Computed values

formula & space group & case & theory & remark & result \\
\hline
solute B at a Σ = 3 (110) twist boundary in BCC Mo & - & lowest-energy interstitial site, one solute atom per 0.84 nm² & r2SCAN & this method missed its lab check & solute segregation energy, referenced to an interstitial site in bulk Mo (negative values favour segregation) -1.27 eV \\
a shorted capacitor of tetragonal (P4mm) PbTiO3 (001) between Pt(001) electrodes & - & 17 cation planes thick, ending in TiO2, fcc Pt strained to fit the film, abrupt single-domain model, with Nb in place of all the outermost cations at its top interface, polarized toward the top interface, planes counted from the interface that the polarization points away from & r2SCAN+rVV10 & not checked against measurements & out-of-plane polar shift between the cation and anion sublattices at cation layer 7 0.33 Å; out-of-plane polar shift between the cation and anion sublattices at cation layer 8 0.46 Å; out-of-plane polar shift between the cation and anion sublattices at cation layer 9 0.34 Å; out-of-plane polar shift between the cation and anion sublattices at cation layer 10 0.46 Å; out-of-plane polar shift between the cation and anion sublattices at cation layer 11 0.33 Å; out-of-plane polar shift between the cation and anion sublattices at cation layer 12 0.46 Å \\
the reaction Sc(CH3CH(CH2)CH3)Br2* → Sc(CH3C(CH2)CH3)Br2* + H* on Al/Sc-terminated Al3Sc(111) & - & - & optB88-vdW//rev-vdW-DF2 & the same calculation in rev-vdW-DF2 missed its lab check; the barrier may be too low, as DFT didn't follow the whole path & ETS − EIS, with the adsorbed reactant as initial state 0.58 eV \\
amorphous InGaZnO4 of low density (5.53 g/cm³) & - & O atom (bonded to 1 In and 2 Ga; 4.00 Å from the defect) at interstitial H (charge +1; as a hydroxyl; nearest metals Zn at 2.5 Å, Ga at 2.5 Å, Zn at 2.5 Å, Ga at 2.7 Å and Zn at 3.0 Å) & LAK on r2SCAN geometries & such values missed their lab check; a learned potential made the glass & C_Q(¹⁷O) 4.48 MHz \\
a-SiO₂ with an OH site density of 4.1 sites/nm² & - & reaction [C5H13O2Si]* + Ru(chd)(CO)3 → [C5H13O2Si]Ru(chd)(CO)2* + CO (Ru(chd)(CO)3 = tricarbonyl(1,3-cyclohexadiene)ruthenium) at a full inhibitor layer of trimethoxy(propyl)silane (bound by Si(nPr)(OMe)3 + H* → SiC5H13O2* + CH4O; 2.8 per nm²), lateral cell area: 1.45 nm² & optB88-vdW//r2SCAN+rVV10 & not checked against measurements; an unconfirmed saddle; one patch of a glass that a learned potential made; the slab has a lower form & TS energy relative to separated reactants 1.16 eV; ETS − EIS, with the adsorbed state as initial state (IS) 1.94 eV \\
Cu₂O(100) with a bridging OH density of 5.6 nm⁻², as a model of the native oxide on Cu & - & lateral cell area: 1.43 nm² & r2SCAN+rVV10 & - & slab HOMO energy vs. vacuum -4.16 eV; E_LUMO of the slab relative to E_vac -3.00 eV \\
an extra Cu atom in amorphous InGaZnO4 & - & charge +1, mean over cells & PBEsol on r2SCAN geometries & not checked against measurements; a learned potential made the glass; a lower path may be missing & Em for migration 10 Å away from the lowest-energy site 1.74 eV \\
gaseous Ru(C2H4)(CO)4⁻ & - & doublet, anion of: tetracarbonyl(ethylene)ruthenium & ωB97X-D3(BJ) & - & minimum Hirshfeld spin population of an individual coordinated CO 0.02; maximum Hirshfeld spin on an individual carbonyl ligand 0.62 \\
adsorbate-free β-Si₃N₄(0001) & - & Si atom (in C3H9Si; bonded to 3 C, and to N of the surface) of the adsorbed product of the step SiMe3(NMe2) → SiMe3* + NMe2*, surface coverage 0.67 nm⁻² & r2SCAN on r2SCAN+rVV10 geometries & the surface is metastable, as it has a lower form; the product may have lower forms & Bader charge on Si in the ground state 2.83 e; atoms-in-molecules (AIM) charge on Si with the core vacancy present and its charge counted 2.00 e; adsorbate Bader electron gain in the core-hole state (overstates charge transfer) 0.40 \\
the gas-phase dissociative electron attachment e⁻ + LuH2 → LuH + H⁻ & - & - & CCSD(T)//ωB97X-D3(BJ) & not checked against measurements & thermodynamic threshold (T = 0 K) 1.44 eV \\
CoSi & P2₁3 & (301) face, outer planes as cut: Co/Co/Co/Co at depths of 0.0/0.2/0.3/0.5 Å & r2SCAN+rVV10//rev-vdW-DF2 & not checked against measurements & surface energy (at mid-range chemical potentials) 2.96 J m-2 \\
the gas-phase ion-pair formation e⁻ + GaFBr → GaBr⁺ + F⁻ + e⁻ & - & - & B2GP-PLYP-D3(BJ)//ωB97X-D3(BJ) & not checked against measurements & thermodynamic threshold (T = 0 K) 9.33 eV \\
unimolecular gas-phase decomposition of the rearranged CHClI₂ monocation to CHI₂ + Cl⁺ & - & - & ωB97M-V//ωB97X-D3(BJ) & not checked against measurements & D(0 K) 6.94 eV \\
Rh & Fm3̄m & selenium on a rhodium site at a coherent twin boundary (CTB) on (111) & r2SCAN & - & net atomic charge of Se from Bader analysis, site nearest the fault plane -0.12 e; shortest interatomic distance from Se at the site adjacent to the fault plane (closest site) 2.71 Å; Bader charge on Se in the bulk-like region far from the fault -0.12 e; shortest interatomic distance to Se at a site far from the fault 2.705 Å; relaxation volume Ω_rel in the bulk-like region distant from the fault 2.6 Å^3 \\
diamond cubic Si & Fd-3m & Bi on Si's site next to a vacancy of Si, net spin 2 μB at charge +1 and 1 μB at charge 0 & r2SCAN + one-dimensional multiphonon theory with HSE06 coupling & the spin is unsure; may be a broken-symmetry spin state; such values missed their lab check badly, and real capture can be far faster & hole capture cross-section σp at 300 K via direct multiphonon emission, defect charge q = 0 before capture 1.4e-14 cm² \\
oxygen-deficient ferroelectric o-phase HfO₂ (Pca2_1), uncompensated, O-site vacancy fraction 6.25% & - & σ = 0, Hf₃₂O₆₀ cell, uniform +P → tetragonal → −P switching & HSE06 on r2SCAN+rVV10 geometries & - & theoretical band gap (at the transition state) 1.35 eV \\
amorphous HfO2 with 6.7 OH per nm² & - & surface Hf atom (bonded to 6 O, and to Cl of the adsorbate; 3.3 Å below the adsorbate-free surface's top heavy atom) beside intact adsorbed BCl3, coverage 0.84 per nm² & HSE06 ΔSCF on r2SCAN+rVV10 geometries & its lab check passed, but had no case like this; one small patch, and a learned potential made the glass; its calibration, in a metal, may not carry over; a bond of the surface opens; less sure for a transition metal in a compound & hafnium 4f7/2 ionisation energy referred to the adsorbate-free surface's vacuum level after calibration against a single measured line 20.89 eV \\
the reaction Ru(tmm)(CO)3* → Ru(CO)3* + tmm* on Ru(0001) precovered with 10.1 O per nm² & - & 1.59 nm² cell, tmm: trimethylenemethane & RPBE//rev-vdW-DF2 & the barrier may be far too high, as the path may not begin at the reactant's lowest pose; DFT didn't follow the whole path; the clean surface's value is doubtful; it binds differently on the clean surface & transition-state destabilisation relative to the clean surface, both energies referenced to the gas (positive = less stable) 3.20 eV \\
the gas-phase dissociation GaMe3(OH2) → GaMe3 + H2O & - & - & PBE0-D3(BJ)//ωB97X-D3(BJ) & not checked against measurements & energy required to break the bond at T = 0 K 0.36 eV \\
solid Ca(tmeda)(C2H12B2N)2 (C2H12B2N has SMILES [BH3-][N+]([BH3-])(C)C) & - & molecular crystal, space group P21/c, 4 formula units per primitive cell & r2SCAN+rVV10//rev-vdW-DF2 & the same calculation in rev-vdW-DF2 missed its lab check on differences between like compounds & energy of sublimation in the static-lattice approximation 128.2 kJ/mol; ΔH_subl at 298 K (est., static energy less 2RT) 123.2 kJ/mol \\
TiN & Fm3̄m & (335) face, miscut from nitrogen-terminated (111), not reconstructed, second most favorable edge in PBEsol at the middle of the chemical potential range, most undercoordinated atom Ti with 3 neighbors, 1.3 N atoms per period short of the bulk-plus-terrace count & RPBE on rescaled PBEsol geometries & not checked against measurements; a single point with large forces left, so relaxing it would change the energy & surface energy (chemical potentials midway between the pure elements' limits) 2.51 J m-2 \\
the transition state of the gas-phase reaction CoCp(CO) + B(OH)(OSiH3)2 → CoH(OB(OSiH3)2)Cp(CO) & - & triplet path; second reactant: a molecular model of boron's hydroxyl; surface modeled: silica & ωB97X-D3(BJ) & - & d(H–O) of the breaking bond 1.62 Å; MBO(H–O) for the breaking bond 0.12; r_Co–H (forming bond) 1.46 Å; forming-bond Co-H Mayer BO 0.69; r_Co–O (forming bond) 2.10 Å; forming-bond Co-O Mayer BO 0.48 \\
alpha-Al₂O₃ & - & Cu-for-Al substitution, charge +1, spin 1/2, about C1 symmetry, nucleus: Cu with 6 O at 1.86 to 1.99 Å, part of the defect and with the most spin & DD-PBE0 on HSE06 geometries & - & Voronoi atomic spin population ρ 0.561 electrons \\
amorphous In-Ga-Zn oxide (In:Ga:Zn = 1:1:4) & - & O atom (bonded to 1 Ga and 3 Zn at 1.85 to 2.42 Å), defect-free, quenched sample 4 & LAK on r2SCAN geometries & such values missed their lab check; a learned potential made the glass & C_Q(¹⁷O) 2.53 MHz \\
EtOH adsorbed on bare C54-TiSi2(001) & - & 0.64 intact molecules per nm² & r2SCAN+rVV10 & not checked against measurements; the thin slab distorts; the surface is metastable, as it has a lower form & adsorption energy, defined as E(adsorbate/surface) − E(surface) − E(free adsorbate) -1.24 eV \\
InAs (space group F-43m) doped with 5.6×10²⁰ cm⁻³ Cd occupying 3.12% of the In sublattice & - & neutral dopants in a periodic supercell, lattice constants fixed at the undoped r2SCAN+rVV10 values, without SOC & TASK on r2SCAN geometries & the same calculation in HSE06 missed its lab check & theoretical shift in band-gap energy when the undoped host is given as many holes, balanced by a uniform negative background charge 0.012 eV; upward shift of the absorption onset energy (pristine host, same hole density, uniform neutralising background) 0.376 eV; optical effective mass of the undoped host with the same number of holes in a jellium background 0.462 m_e; unscreened intraband plasma energy ħω_p of the undoped host cell charged with an equal number of holes in jellium 1.29 eV \\
reaction Ni(CH2CHCH2)(Cp)* + H* → Ni(Cp)* + CH3CHCH2* on Ni(111) & - & - & harmonic transition-state theory on optB88-vdW//rev-vdW-DF2 & the same calculation in rev-vdW-DF2 missed its lab check on barriers; the path may rise further; a much lower path may exist; only an estimate, as no saddle converged & log10 k_fwd (s⁻¹ per site, unit coverages) at 200 °C -0.5; log10 k_fwd (s⁻¹ per site, unit coverages) at 300 °C 1.7; log10 k_fwd (s⁻¹ per site, unit coverages) at 400 °C 3.3; log10(k_rev/s⁻¹) at 300 °C, per site at unit coverages -9.4 \\
NiAl & Pm3̄m & freestanding [100]-oriented nanowire, 0.56 nm in diameter,, modeled as a periodic Al₃Ni₃ cell of 6 atoms & r2SCAN & magnetic here, unlike the bulk, perhaps spuriously & average bond length change upon relaxation from the ideal cut -2.1 %; maximum internuclear distance across the wire 4.2 Å \\
MeOH adsorbed on bare monoclinic WO3(001) & - & coverage 0.92 per nm², intact & r2SCAN+rVV10 & - & shortest O_ads–W_surf bond distance 2.27 Å; shortest H-bond donated by the adsorbate (O–H···O, H···acceptor distance) 1.85 Å; largest change in C-O bond length on adsorption 0.023 Å; largest change in O-H bond length on adsorption 0.017 Å; largest change in C-H bond length on adsorption -0.007 Å \\
IrH(PF₃)₃* → IrH(PF₃)₂* + PF₃* reaction on silicon-terminated IrSi(011) (axes b < a < c) & - & - & r2SCAN+rVV10//rev-vdW-DF2 & this method puts whole depositions too far uphill & reaction energy for separately adsorbed reactants and products -1.08 eV \\
IrAl & Pm-3m & free-standing 0.96 nm diameter [111] nanowire, 28 atoms per repeat, as Al14Ir14 & RPBE on rescaled r2SCAN geometries & functionals differ widely on its moments & maximum atomic magnetic moment 0.00 μ_B \\
second intermediate in the aqueous cleavage of the Si-O bond of SiF3-OGe(OH)3 (a cluster model of SiGe's oxide) by HF2⁻ & - & 3 further explicit waters, etchant at 1 mol/L, associative path; at this point: adduct & ωB97M-V/SMD//B3LYP-D4 & - & Si(central)–O(leaving) Wiberg index 0.40; IAO charge on the central Si atom 2.01 e; partial charge on the leaving oxygen from intrinsic atomic orbital analysis -0.80 e \\